Calculated properties

amorphous phase of InGaZnO4 (270 K/ps quench), Ga atom (bonded to 5 O at 1.87 to 2.03 Å), quenched sample no. 1, free of defects; LAK on r2SCAN geometries (remark: such values missed their lab check; a learned potential made the glass); quadrupole coupling C_Q of ⁷¹Ga 12.6 MHz